First-principles data

r2SCAN with spin–orbit coupling run on CoMnB (Pnma) finished: Mn orbital moment for magnetization along the b axis = 0.019 μ_B, B orbital moment for magnetization along the b axis = -0.001 μ_B, Mn orbital moment for magnetization along the a axis = 0.013 μ_B, B orbital moment for magnetization along the a axis = -0.002 μ_B
r2SCAN with spin–orbit coupling run on FeHf₂P (P2₁/m) finished: Fe orbital magnetic moment (spin quantization axis along [1 0 −0.42]) = 0.068 μ_B, Fe orbital moment for magnetization along the b axis = 0.069 μ_B